{"formula": "WMo₃N₂", "sg": "Pmm2, no. 25", "xc": "r²SCAN", "density of states within about 0.2 eV of the Fermi level [states/eV per atom]": 0.353}
{"formula": "LaPd2Al", "sg": "R-3m", "xc": "HSE", "bulk modulus [GPa]": 88}
{"formula": "Ge₂TeSe₄S₂", "sg": "C2, no. 5", "case": "-1% uniaxial strain along [010]", "xc": "rVV10", "remark": "without LO-TO splitting", "highest zone-center phonon frequency [cm-1]": 289}
{"formula": "V2W", "sg": "I4/mmm", "xc": "r2SCAN+rVV10", "volume [Å³/atom]": 14.0}